Calculated properties

crystal	space group	case	theory	angle of the motion from the c axis (for the defect's Na) [degrees]
wurtzite ZnO	P63mc	In on Zn's site next to Na on Zn's site, charge 0, Cs symmetry, local vibrational mode: the only one, in a phonon gap	r2SCAN	74